Simulation summary

Crystal	Symmetry	Case	Theory	Remark	Result
cobalt rhodium silicide (CoRhSi4)	P4/mmm, No. 123	-	RPA@r²SCAN	doubtful: the cell and its end members may not have kept one structure	energy of mixing from CoSi2 and RhSi2 in the Fm-3m structure -8.015 meV/atom
YAu2Si2	I4/mmm	+4.5% shear strain between [110] and [001]	r²SCAN+SOC	-	density of states within about 0.2 eV of the Fermi level 0.230 states/eV per atom; energy relative to the unstrained cell 7.694 meV/atom; shear stress 2.970 GPa
Hf2TiCN2	I4/mmm, No. 139	-	r2SCAN meta-GGA	-	resistivity from phonons at 300 K (in the basal plane) 11.32 μΩ cm; resistivity from phonons at 300 K (along c) 36.69 μΩ cm; electron-phonon coupling constant λ 0.457; electrons' mean free path at 300 K 7.284 nm
Ag6TeO6	R-3, No. 148	-	r2SCAN meta-GGA	-	computed band gap 0.43 eV
Zr-Ag compound ZrAg5	P4/mmm, No. 123	-	SCAN	-	computed band gap 0.00 eV
SrCoO6Cl	P312, No. 149	-	PBEsol+U	without LO-TO splitting	highest zone-center phonon frequency 730 cm-1
vacancy-ordered double perovskite Cs2TeBr6	-	-	PBEsol+D3(BJ)	-	mean electron effective mass 0.29 m_e
potassium calcium yttrium fluoride (KCaYF6)	P-6, No. 174	-	HSE06 hybrid DFT	-	transverse speed of sound in a polycrystal 3.076 km/s; elastic Debye temperature 430.3 K
yttrium scandium indium nitride (YSc2InN4)	P-42m, No. 111	-	DFT (PBEsol)	-	mean electron effective mass 0.30 m_e
Ga3P2Sb	I-4m2, No. 119	-	DFT (PBEsol)	-	volume 22.7 Å³/atom
Ca2Cu4Se3S	Cm	-	r²SCAN-L	-	computed band gap 1.03 eV
Zn-Au-Sn compound ZnAu2Sn	Fm-3m, No. 225	in the unit cell of MgAu2Sn	HSE06 hybrid DFT	-	computed band gap 0.00 eV
Ga5P2As3	I-4m2	-	DFT (PBEsol)	without LO-TO splitting	highest zone-center phonon frequency 356 cm-1
LaAuTe2	C2/m	-	MACE-MPA-0 (machine-learned potential)	doubtful: it relaxed to a cell whose proportions differ from the given one's by over 8%	volume 36.6 Å³/atom
BaCo2Sn2	I4/mmm	-	r2SCAN meta-GGA	-	net magnetic moment 0.60 μB/atom
W-Pt-Cu compound WPt2Cu	P4/mmm, No. 123	-0.75% equibiaxial strain in (100)	EAM (force field)	-	energy relative to the unstrained cell 1.544 meV/atom; mean in-plane stress, positive in tension -2.247 GPa
Li-Sc-Pt-Sn compound LiScPtSn	F-43m, No. 216	-	r2SCAN meta-GGA	-	lattice constant a 6.486 Å; density 8.901 g/cm³; mean distance to the nearest neighbour 2.809 Å; shortest distance from Sc to its first shell of neighbours 2.809 Å; longest distance from Sc to its first shell of neighbours 2.809 Å
ordered AuGaTe1.5Se0.5	C2, No. 5	-3.6% equibiaxial strain in (001)	r2SCAN meta-GGA	-	volume 27.7 Å³/atom
Ga4Al2N4SbP	Cm, No. 8	-	r2SCAN meta-GGA	-	formation energy -0.41 eV/atom
calcium fluoride (CaF2)	Fm-3m, No. 225	under uniaxial strain of +1.5% in the [110] direction	r2SCAN meta-GGA	-	lowest optical phonon at the zone centre (negative if imaginary) 247.2 cm⁻¹
Ta-Mo compound TaMo7	P4/mmm, No. 123	-	MACE-MPA-0 (machine-learned potential)	-	elastic constant C44 84.43 GPa; Poisson's ratio (Hill average) 0.342; longitudinal speed of sound in a polycrystal 6.406 km/s; transverse speed of sound in a polycrystal 3.139 km/s; elastic Debye temperature 416.8 K
Ba4Mg2CuAuSn4	Imm2, No. 44	-	rev-vdW-DF2	-	density of states within about 0.4 eV of the Fermi level 0.721 states/eV per atom
WSiC2	Pmn2_1, No. 31	-	SG4	-	formation energy 0.35 eV/atom
In2BAl2Sb5	Imm2, No. 44	-	DFT (PBEsol)	-	bulk modulus 54 GPa